Calculated properties

Ba₄PtTi₂O₁₀ (No. 64); r2SCAN meta-GGA; number of electrons in occupied 2p states per O atom 5.1; occupied O 2p band center relative to the valence band maximum -2.61 eV
Ca₂Ag₃Sn (No. 69); r2SCAN meta-GGA; Drude plasma frequency 3.88 eV; root-mean-square Fermi velocity 6.75 ×10⁵ m/s; ρ·λ 23.5 ×10⁻¹⁶ Ω m²; minimum unscreened plasma frequency 3.46 eV; maximum plasma frequency 4.59 eV; product of bulk resistivity and mean free path (ρ_0λ) along the optimal axis 16.2 ×10⁻¹⁶ Ω m²
Y₂PtAs₂ (No. 186); HSE06 hybrid DFT; bandgap calculated with spin–orbit coupling (SOC) 0.00 eV
Zr₉VO₂₀ (No. 1); r²SCAN+U; electron DOS effective mass 7.7 mₑ; effective density of states at the conduction band edge at room temperature 5.4e+20 cm⁻³; energy of the next same-spin conduction band above the lowest conduction band 0.63 eV; energy separation to the opposite-spin conduction band minimum 0.82 eV; m*_DOS,h 13 mₑ; N_v at room temperature 1.2e+21 cm⁻³
half-Heusler MgNiSb (No. 216); r2SCAN meta-GGA; unscreened intraband plasma energy 5.88 eV; energy of the lowest-lying plasmon 2.11 eV; optical transparency window width ΔE above the plasmon 0.00 eV; quasi-static Q_LSPR (−ε_1/ε_2) at 633 nm 0.39; solar absorptivity of the opaque material 45 %; visible transmittance T_vis at a film thickness of 10 nm 76 %
Cs₂TlInI₆ (No. 148); r²SCAN+rVV10; Bader partial charge averaged over Cs sites 0.85 e; Bader partial charge averaged over Tl sites 0.58 e; Bader partial charge averaged over In sites 1.23 e; Bader partial charge averaged over I sites -0.59 e
PbPdUO₆ (No. 163); r2SCAN meta-GGA; shortest Pd–O distance 2.01 Å; shortest U–O distance 2.09 Å; shortest Pb–O distance 2.52 Å
CsTiVF₆ (No. 74); r²SCAN+U; saturation magnetic polarisation J_s 0.31 T